DD-PBE0 gives F on O's site in amorphous In-Ga-Zn oxide (In:Ga:Zn = 1:1:2) (at an O site originally bonded to Ga at 1.90 Å, Zn at 2.08 Å, In at 2.09 Å, Zn at 2.25 Å) (remark: a learned potential made the glass; not checked against measurements; one site in one model; includes a lasting rearrangement of the glass) a Fermi level, counted upwards from the conduction band minimum, at which the ion takes two electrons and parts into a neutral O vacancy and a distant ion (charge +1) of -0.54 eV.
PBEsol ΔSCF on r2SCAN+rVV10 geometries gives an N atom (bonded to 2 C and Mo; accepting an H bond from O) of intact adsorbed Mo(NMe2)4 on amorphous HfO<sub>2</sub> with 6.7 OH groups/nm² (surface concentration Γ = 0.84 nm⁻²) (remark: its lab check passed, but had no case like this; one small patch, and a learned potential made the glass; a lower magnetic state wasn't used; at best metastable, as a reacted form is lower) a N 1s core-level binding energy (CLBE, from the surface's pre-adsorption vacuum level, aligned to one measured peak) of 402.38 eV.
DD-PBE0 on HSE06 geometries predicts that Sb on Ga's site in beta-Ga2O3 (C2/m) (charge +1, spin 1/2, on the Ga site with 6 O at a mean 2.00 Å, about Cs symmetry, nucleus: O with 2 Ga at 1.86 to 1.99 Å and 1 Sb at 2.05 Å, 2.05 Å from the atom with the most spin, mean of 2 alike) (remark: this charge is never the stable one) has a ¹⁷O isotropic hyperfine coupling constant of -109 MHz, a ¹⁷O anisotropic HFCC A<sub>aniso</sub> (A∥ = A<sub>iso</sub> + 2A_aniso) of -16.7 MHz, an oxygen-17 quadrupole coupling constant (QCC) of 5.56 MHz and a site spin magnetisation (Voronoi-cell integration) of 0.103 electrons.
r2SCAN predicts that In incorporated on the Cd sublattice in sphalerite-type CdTe (most favourable atomic arrangement for each defect charge) (remark: not checked against measurements) has an elastic dipole P at charge +1, Fermi level at the valence band maximum, with P<sub>ij</sub> = P δ<sub>ij</sub> (positive for expansion of the host) of 1.8 eV.
PBEsol on HSE06 geometries gives Al incorporated on the Si sublattice next to N incorporated on the O sublattice in O4 Si1 Zr1 (I4<sub>1</sub>/amd, No. 141) (charge +3, spin 1/2, about C1 symmetry, nucleus: Zr with 8 O at 2.08 to 2.65 Å, 3.44 Å from the atom with the most spin) a quadrupole interaction constant eQV_zz/h for zirconium-91 of -41.2 MHz and a site spin magnetisation (Voronoi-cell integration) of 0.020 electrons.
PBEsol on HSE06 geometries gives Bi at a substitutional site next to S at a substitutional site in Ge-I (at the measured lattice, charge 0, spin 1/2, about Cs symmetry, nucleus: Ge with 4 Ge at 2.44 to 2.45 Å, 2.44 Å from the atom with the most spin, mean of 2 alike) (remark: this charge is never the stable one; sensitive to the k-mesh; the isotropic part lacks core polarization) an isotropic ⁷³Ge hyperfine constant of -19.9 MHz and a ⁷³Ge dipolar hyperfine constant T (A∥ = a<sub>iso</sub> + 2T) of -2.04 MHz.
CCSD(T)//ωB97X-D3(BJ) predicts that the gas-phase dissociative electron attachment e⁻ + Si(nBu)F3 → SiF3⁻ + nBu (remark: not checked against measurements) has a thermodynamic threshold (T = 0 K) of 1.86 eV.
HISS gives an O vacancy near the interface of HfO2 on Ge(001) (0.4 Å into the amorphous HfO2 from interface 1, the upper (001) face of Ge against HfO2, at a site bonded to 2 Ge + 1 Hf, Fermi level at the VBM of Ge, against O2 molecules) (remark: one site in one model; not checked against measurements) a ΔE<sub>f</sub>, charge state 0 of 3.20 eV and a ΔE<sub>f</sub>, charge state -2 of 5.54 eV.
HSE06 ΔSCF on r2SCAN+rVV10 geometries predicts that an N atom (in C4H12HfN2; bonded to 2 C and Hf) of the adsorbed product of the step O-H* + O-Hf(NMe2)3* → (O)2Hf(NMe2)2* + HNMe2 (earlier: Hf(NMe2)4 binds at O-H and loses NMe2 as HNMe2) on amorphous InGaZnO<sub>4</sub> with 6.9 OH groups/nm² (surface concentration Γ = 0.86 nm⁻²) (remark: not checked against measurements; one small patch, and a learned potential made the glass; the surface is metastable, as it has a lower form; the product may have lower forms) has a N 1s binding energy minus that of N bonded to 2 C and one Hf in Hf(NMe2)4 gas of -0.66 eV.
PBEsol on r2SCAN geometries predicts that Nb substituting for Hf in amorphous Hf<sub>41</sub>Si<sub>11</sub>N<sub>48</sub> (avg. over sites) (remark: not checked against measurements; a learned potential made the glass; sites were chosen for an easy hop of the host's atom) has a solute–vacancy binding energy for an adjacent Hf vacancy (positive = attraction) of -0.23 eV.
PBEsol gives Sr-Ge co-doped wurtzite AlN with 25% Sr and 25% Ge on the cation sites (0 GPa, Al<sub>24</sub>Sr<sub>12</sub>Ge<sub>12</sub>N<sub>48</sub> quasirandom supercell, single configuration) a v<sub>L</sub> along c at constant D of 7.38 km s⁻¹.
HSE06 gives C on Si's site next to a vacancy of O in α-quartz SiO2 (P3221) (net spin 1 μB at charge +1 and 0 μB at charge 0, in a metastable form at charge 0) (remark: one charge is never the lowest (negative U)) a (1+/0) donor level above the valence band of 3.36 eV and a (1+/0) donor level below the conduction band of 4.47 eV.
r2SCAN+rVV10 predicts that the etch step (*Si)Ge(OH)3 + H(g) → *Si• + GeH(OH)3(g) (H• breaking the last Ge-Si back bond, from the Ge side) on Si(111) surface with each topmost Si atom bonded to one H atom (computational cell spanning 1.15 nm² in the surface plane) has a post-reaction outward dipole of the simulation cell minus that of the pre-reaction surface (any gas-phase product excluded) of 0.07 e Å.
PBEsol on HSE06 geometries predicts that Ga incorporated on the Al sublattice next to Hf incorporated on the Al sublattice in theta-Al<sub>2</sub>O<sub>3</sub> (charge 0, spin 1/2, on the Al site with 4 O at a mean 1.77 Å and the Al site with 6 O at a mean 1.93 Å, about C1 symmetry, nucleus: Al with 6 O at 1.79 to 2.01 Å, 3.06 Å from the atom with the most spin) (remark: this charge is never the stable one; the isotropic part lacks core polarization) has an isotropic component of the aluminum-27 hyperfine interaction of 78.3 MHz and a b(²⁷Al) = (A<sub>∥</sub> − A<sub>iso</sub>)/2 of 2.24 MHz.
optB88-vdW//rev-vdW-DF2 predicts that MoO<sub>2</sub>F<sub>2</sub>(ads) → MoOF<sub>2</sub>(ads) + O(ads) on Mo(110) at an Al precoverage of 14.3 nm⁻² (1.12 nm² of surface per periodic cell) (remark: the same calculation in rev-vdW-DF2 missed its lab check on clean surfaces' barriers) has an E<sub>TS</sub> − E(gas-phase reactant) of -3.09 eV.
HSE06 ΔSCF on r2SCAN+rVV10 geometries predicts that a C atom (bonded to H and 2 C; one of 3 alike) of intact adsorbed HfCp(NMe2)3 on hydroxylated monoclinic ZrO2(-111), with 4.5 bridging OH per nm² (coverage 0.75 per nm²) (remark: not checked against measurements; partly dissociated, with a bond stretched by over 18%; at best metastable, as a reacted form is lower; a bond of the surface opens) has a C 1s binding energy shift relative to C bonded to H, 2 C and Hf in gas-phase HfCp(NMe2)3 of -1.75 eV.